Calculated properties

HISS predicts that H interstitial near the amorphous Al2O3/amorphous SiO2 interface (host a-Al2O3, depth from interface 2: 2.5 Å, bonded neighbors: 1 O at q = +1, 2 Al at q = -1) (remark: one site in one model; its depth differs with its charge; the same calculation in HSE06 missed its lab check) has an Et − Ev (+1/-1), a-Al2O3 of 4.32 eV.